* Sb2TeS2 [C2/m]: r²SCAN with spin–orbit coupling r2SCAN gap with the coupling 0.50 eV